[DD-PBE0 on HSE06 geometries] hexagonal lanthanum sesquioxide (P-3m1), nearest-neighbor Si_La–N_O pair, charge +1, spin 1/2, on the O site with 6 La at a mean 2.73 Å, about Cs symmetry, nucleus: La with 6 O at 2.35 to 2.88 Å and 1 N at 2.75 Å, 2.75 Å from the atom with the most spin, mean of 2 alike (remark: this charge is never the stable one; the isotropic part lacks core polarization): ¹³⁹La isotropic hyperfine coupling constant = -15.2 MHz, lanthanum-139 axial hyperfine parameter b (with A∥ = a + 2b) = -1.54 MHz